Crystal; Symmetry; Method; ΔH_f [eV/atom]
monoclinic ordered NbAs0.25P0.75; Cm; PBE; -0.94